Task: estimate the LDA result for TlCdFBr2 (P21/m).
Answer: formation energy -1.5 eV/atom

Task: estimate the rev-vdW-DF2 result for TaMo$_3$Se$_6$Te$_2$ (Cm) (remark: doubtful: it includes the strain energy of another functional's geometry).
Answer: formation energy -0.5 eV/atom

Q: What does PET-OMAD-S (machine-learned potential) give for Ba$_3$As$_2$Bi (P$\bar{6}$2m)?
A: The formation energy is -1.0 eV/atom.

Task: estimate the PBEsol result for CoInAgCu2 (Cmcm).
Answer: formation energy 0.1 eV/atom

Q: What does r2SCAN give for NaTl2AlF6 (Fm-3m)?
A: The formation energy is -3.0 eV/atom.

Q: What does SCAN+rVV10 give for TaPt2S3Se3 (Cm) (remark: doubtful: it includes the strain energy of another functional's geometry)?
A: The formation energy is -0.6 eV/atom.

Q: What does r²SCAN+SOC give for AgCu2 (P3112) (remark: doubtful: it includes the strain energy of another functional's geometry)?
A: The formation energy is 0.1 eV/atom.

Q: What does mBEEF give for CrPt$_7$ (Fm$\bar{3}$m) (remark: doubtful: it includes the strain energy of another functional's geometry)?
A: The formation energy is -0.2 eV/atom.

Q: What does LDA give for Ba4Cu4TeSSe4 (P-1) (remark: doubtful: it includes the strain energy of another functional's geometry)?
A: The formation energy is -1.1 eV/atom.

Task: estimate the LDA result for Cu$_4$Tl$_3$InTe$_8$ (C2) (remark: doubtful: it includes the strain energy of another functional's geometry).
Answer: formation energy 0.0 eV/atom

Q: What does LDA give for In$_7$Ag (P$\bar{6}$m2)?
A: The formation energy is 0.1 eV/atom.

Task: estimate the PBEsol result for Ti$_3$Ni$_3$GeSi$_2$ (P$\bar{6}$2m).
Answer: formation energy -0.8 eV/atom